Simulation summary

Task: estimate the r2SCAN result for diffusion of Hf along the fcc Rh Σ5 (210)[001] symmetric tilt GB (remark: this method missed its lab check).
Answer: migration energy of the Hf–vacancy pair on Rh sites along [1-20] 2.15 eV and migration activation energy E<sub>m</sub> of interstitial(cy) Hf parallel to [001] 1.67 eV